Calculated properties

crystal; symmetry; case; method; remark; E_surf [J/m²]
kagome Fe₃Sn₂; -; (02-21) facet; r²SCAN; perhaps lowered by a distortion; 1.15
Fe₂Ir; Cmcm, No. 63; (131) facet; r²SCAN; -; 2.48
D011 NiAl₃; -; (111) facet, ISPIN = 1; r²SCAN; -; 1.41
LiZnPS4; I-4; (301) surface; r²SCAN; -; 0.33
CaTh₃N₄; Pm-3m, No. 221; (110) facet; r²SCAN+rVV10; -; 1.67
Pt₃In₄; R-3m, No. 166; (10-11) facet; r²SCAN; -; 0.85
Ti₂NbSi; P4₂/n, No. 86; (111) facet; GGA-PBEsol; -; 2.37
Ni₂FeSbO₆; R3, No. 146; (11-23) facet; r²SCAN+U; may be polar; 1.47
Sb₈Se₃; R-3m, No. 166; (0001) facet; r²SCAN+rVV10; -; 0.22
half-Heusler LiMgSb; -; (110) facet; r²SCAN+rVV10; -; 0.66
Sr₂NiNbO₆; I4/m, No. 87; (103) facet; r²SCAN; -; 1.15
LiBaN; Pnma, No. 62; (201) facet; r²SCAN; -; 0.52
CePdPtGe2; P4/nmm; (102) surface; r²SCAN; -; 1.27
Sc₃Mn₄Ge₄; Immm, No. 71; (001) facet; r²SCAN; -; 1.65
LiPH₂Se₂; C2/m, No. 12; (001) facet; r²SCAN; -; 0.05
Li₅Hf₃Se₈; P4₃32, No. 212; (100) facet; r²SCAN+rVV10; -; 0.57
CaPbTe₂; P4/mmm, No. 123; (110) facet; r²SCAN+rVV10; -; 0.40
Fe8Ir; I4/mmm; (301) surface; r²SCAN; -; 2.54
CsBeScSe3; Cmcm; (010) surface; r²SCAN; -; 0.26
B2 TiZn; -; (111) facet; r²SCAN; -; 2.33
Cu₃Al; Pmmn, No. 59; (100) facet; r²SCAN; -; 1.52
P₂O₃F₄; Cmcm, No. 63; (102) facet; r²SCAN+rVV10; -; 0.09
C₂ONSF; Pca2₁, No. 29; (102) facet; r²SCAN+D4; -; 0.11
Ba₂CuOsO₆; I4/mmm, No. 139; (301) facet; r²SCAN; -; 0.73